DFT results

| formula | space group | system | method | remark | result |
|---|---|---|---|---|---|
| aqueous cleavage of the Si-N bond of Si(OH)3-NH2 (a cluster model of silicon nitride) by water (helped by NH4⁺) | - | 3 extra explicit H2O, [etchant] = 1 M, associative pathway | ωB97M-V/SMD//B3LYP-D4 | this method missed its lab check; ωB97M-V's Si-N barriers are far below those from measured etch rates | in vacuo electronic energy contribution to the free energy of activation at 25 °C -60.2 kJ/mol; continuum solvation contribution to the Gibbs energy of activation at 25 °C 34.0 kJ/mol; vibrational zero-point term in the activation Gibbs energy at T = 25 °C 8.6 kJ/mol; ΔH‡_thermal (25 °C, excl. ZPE) -4.1 kJ/mol; entropy correction (-TΔS) to the Gibbs activation energy at 25 °C 59.5 kJ/mol |
| a-WO3 surface (4.1 OH nm⁻²) representing the native oxide of tungsten | - | reaction O-[C3H9Si]* + MoO2Cl2 → O-MoOCl2(O[C3H9Si])* at a full inhibitor layer of (dimethylamino)trimethylsilane (bound by SiMe3(NMe2) + H* → SiC3H9* + C2H7N; 2.7 per nm²), in-plane cell area 1.46 nm², pressure of the gas 10 Pa | transition-state theory on r2SCAN+rVV10 | not checked against measurements; one patch of a glass that a learned potential made; with estimated vibrations | log10 of the attempt frequency for reaction from the adsorbed state in s⁻¹ at 400 °C 11.8; common logarithm of the forward reaction rate coefficient (per second, from the adsorbed state) at 400 °C -1.8 |
| the aqueous conversion of [Ta(C3H2O4)(OH)3(H2O)] (distorted octahedral, singlet, ligand bound by 2 carboxyl O) to [Ta(C3H3O4)(OH)4(H2O)] (octahedral, singlet, ligand bound by 1 carboxyl O, protonated at carboxyl O) | - | balanced by liquid water; ligand, in any protonation state: malonate | LC-ωPBE-D3(BJ)/SMD//B3LYP-D4 with no outer waters | not checked against measurements | Gibbs energy change under standard-state conditions at 25 °C 16.8 kJ/mol |
| gas-phase dissociative electron attachment e⁻ + PH(NHMe)2 → PH(NHMe) + NHMe⁻ | - | - | r2SCAN-D4//ωB97X-D3(BJ) | not checked against measurements | 0 K thermochemical limit for the reaction 2.58 eV |
| H2 adsorbed on fluorinated monoclinic HfO2(001) with 7.6 bridging F per nm² | - | 0.95 intact molecules per nm² | ωB97M-V//r2SCAN+rVV10 | not checked against measurements; one of several forms of this termination; the surface is metastable, as it has a lower form | adsorption energy, defined as E(adsorbate/surface) − E(surface) − E(free adsorbate) -0.22 eV |
| Zr in place of one Rh atom 2.2 Å below the Rh(111) surface | - | - | RPBE on rescaled rev-vdW-DF2 geometries | the same calculation in rev-vdW-DF2 missed its lab check on pure metals | substitutional formation energy E_form (Zr supplied by solid zirconium, Rh removed to solid rhodium) -2.65 eV; ΔE_seg (this site minus the equivalent site at 4.3 Å depth) -0.56 eV |
| acid hydrolysis of the Ga–O bond in the Ga2O3 cluster model Ga(OH)2(H2O)-OGa(OH)2(H2O) by aqueous H3O⁺ | - | hydrolysis reaction, 3 additional explicit waters, etchant concentration 1 mol/L | r2SCAN-D4/SMD//B3LYP-D4 | this method missed its lab check; the change with temperature is unreliable; the metal has fewer neighbors than in many solids, so may react far more easily than its film; the metal may hold too few waters; ωB97M-V's barriers on metals are below measured ones; forms with a further bridge, which can be much lower, were left out | per-bond log10 TST rate (rate in s⁻¹) for 1 M etchant at T = 80 °C 7.6; per-bond log10 TST rate (rate in s⁻¹) for 1 M etchant at T = 160 °C 7.5 |
| the gas-phase reaction Sc(Me-amd)3 → ScH(Me-amd)2 + CH3NC(CH3)NCH2 | - | Me-amd: N,N'-dimethylacetamidinate | RPBE//PBE0-D3(BJ) | not checked against measurements | ΔH_rxn at 298 K 250.4 kJ/mol |
| an adlayer of CN on N-terminated ε-TaN(10-11) | - | 1.12 nm² cell | optB88-vdW//rev-vdW-DF2 | not checked against measurements; the surface itself rearranges; a forced packing, past saturation | mean energy of formation per adspecies at a surface density of 12.5 nm⁻², relative to CH4(g), NH3(g) and H2(g) 2.67 eV |
| amorphous In-Ga-Zn oxide (In:Ga:Zn = 4:2:3) | - | O atom (bonded to 3 In and 1 Zn at 2.04 to 2.34 Å), defect-free, quenched sample 4 | LAK on r2SCAN geometries | such values missed their lab check; a learned potential made the glass | C_Q(¹⁷O) -0.72 MHz |
| the reaction (CH3)3CNH2* + O* → CH3C(CH2)(CH3)NH2* + OH* on Ru(0001) | - | - | harmonic transition-state theory on rev-vdW-DF2 | this method missed its lab check on barriers | log10 of the forward rate constant in s⁻¹ at 200 °C, per site at unit coverages -1.6; log10 of the forward rate constant in s⁻¹ at 300 °C, per site at unit coverages 0.8; log10 of the forward rate constant in s⁻¹ at 400 °C, per site at unit coverages 2.5; 300 °C reverse rate constant per site at unit coverages, log10(k/s⁻¹) 4.6 |
| bare W(110) | - | Mo(C6H6)2 adsorbed on a full inhibitor layer of bis(dimethylamino)dimethylsilane (bound by SiMe2(NMe2)2 → SiC4H12N* + C2H6N*; 1.3 per nm²), 1.48 nm² cell, gas at 10 Pa | transition-state theory on r2SCAN+rVV10 | not checked against measurements; a structure isn't fully relaxed; with estimated vibrations | lg θ_eq for molecular adsorption at 250 °C, with no reactions considered -7.3 |
| InGaZnO4 (indium gallium zinc oxide) | P2/m | Mn dopant on a Ga site, cation-ordered cell, M = 3 μB at charge +1, M = 4 μB at charge 0 | HISS | - | ΔQ in the one-dimensional configuration coordinate diagram (+1/0) 3.06 amu^½ Å; largest single-atom relaxation between charge states +1 and 0 0.30 Å |
| amorphous 3:1:2 indium-gallium-zinc oxide | - | In atom (bonded to 5 O at 2.04 to 2.32 Å), undefected host, quenched structure no. 5 | r2SCAN with semicore states | such values missed their lab check, which had only other elements; a learned potential made the glass; the sign means little, as η is near 1 | ¹¹⁵In quadrupolar coupling constant C_Q -144 MHz |
| the gas-phase dissociative electron attachment e⁻ + CH2Ph → Ph⁻ + CH2 | - | parent molecule: benzyl radical | CCSD(T)//ωB97X-D3(BJ) | not checked against measurements | 0 K thermochemical limit for the reaction 4.12 eV |
| intermediate in the gas-phase exchange of ligands between ReCl5 and AlH3 to give ReHCl4 and AlH2Cl | - | triplet, with both the old and the new bonds, off the path | PBE0-D3(BJ)//ωB97X-D3(BJ) | not checked against measurements; strong spin-orbit coupling is left out | ΔH(298 K) relative to separated reactants -155.8 kJ/mol |
| Si(100)-(2×1):H with one H per dimer atom | - | etch step (*Si)2(*SiH)CH + HCl(g) → (*Si)(*SiH)CH2 + *SiCl (HCl breaking the C-Si back bond; C in place of the reacting Si atom), 1.18 nm² surface cell | HSE06-D3(BJ)//r2SCAN+rVV10 with a ωB97M-V cluster correction | r2SCAN+rVV10 missed its lab check on barriers | activation energy from the adsorbed state 1.44 eV; transition state energy E_TS referenced to the free reactants 1.20 eV; back-reaction barrier 1.59 eV; overall activation energy (maximum energy increase from any state to any subsequent state) 1.44 eV |
| atomic O adsorbed on Co/Si-terminated CoSi(100) precovered with 13.7 Si per nm² | - | 1.17 nm² cell | rev-vdW-DF2 | this method missed its lab check on clean surfaces | E_form using H2O gas and H2 gas as references -1.50 eV; ΔE_ads relative to the clean surface (positive = weaker adsorption) -1.05 eV |
| Sc-doped Pbcn Hf0.5Zr0.5O2 (6.25 cat.% Sc) with compensating O vacancies on 1.56% of O sites | - | fully relaxed Hf15Zr15Sc2O63 supercell, one special quasi-random structure | r²SCAN | not checked against measurements | ΔE relative to the polar Pca2_1 phase 65.8 meV per formula unit |
| NiSi | Pnma | free-standing 0.5 nm thick (010) film, 3 atomic layers | r²SCAN | not checked against measurements | excess energy with respect to bulk at 0 K 0.585 eV/atom; excess energy normalized by the nominal surface area at 0 K 1.97 J/m^2 |
| gas-phase electron-impact dissociative ionization TaHF2 + e⁻ → F⁺ + TaHF + 2e⁻ | - | - | B2GP-PLYP-D3(BJ)//ωB97X-D3(BJ) | not checked against measurements; a ground state's spin is unsure | 0 K thermochemical limit for the reaction 24.34 eV |
| wurtzite GaN with O on 12.5% of the anion sites and compensating vacancies on 4.17% of the cation sites | - | stress-free, Ga46N42O6 cell, single domain | DFT-LDA | not checked against measurements | piezoelectric coefficient e33 0.83 C/m2; piezoelectric coefficient e31 -0.47 C/m2; piezoelectric coefficient e15 -0.33 C/m2; e31,f -0.67 C/m2 |
| amorphous 2:2:1 indium-gallium-zinc oxide | - | O atom (bonded to 2 In, 1 Ga and 1 Zn at 1.94 to 2.23 Å), undefected host, quenched structure no. 2 | r²SCAN | such values missed their lab check; a learned potential made the glass | C_Q(¹⁷O) -1.78 MHz; asymmetry parameter η of the electric field gradient tensor 0.87 |
| 3-layer stack of InSe in AbbA BccB AbbA stacking | - | bottom-up stacking notation, uppercase anions, clamped-ion calculation with symmetric dual-gate doping and 300 K carriers | rev-vdW-DF2 with spin-orbit coupling | not checked against measurements; rough if the carriers fill a light pocket | Fermi level relative to the valence band maximum at a hole density of 3×10¹³ cm⁻² 13 meV; Fermi level relative to the valence band maximum at a hole density of 1×10¹³ cm⁻² 49 meV; Fermi level relative to the valence band maximum at a hole density of 0.3×10¹³ cm⁻² 83 meV; Fermi energy minus conduction-band-edge energy for a 2D electron concentration of 0.3×10¹³ cm⁻² 69 meV; Fermi energy minus conduction-band-edge energy for a 2D electron concentration of 1×10¹³ cm⁻² 148 meV; Fermi energy minus conduction-band-edge energy for a 2D electron concentration of 3×10¹³ cm⁻² 411 meV |